Calculated properties

Compound & Symmetry & Theory & Mean longitudinal optical phonon energy ħω_LO [meV] \\
\hline
ilmenite-type zinc metagermanate & R-3 & r²SCAN & 71 \\
Sr2ZnWO6 & I4/m & r²SCAN & 67 \\